Compound, Symmetry, Theory, Bulk modulus [GPa]
MoNiGe, P-6m2, PBEsol, 226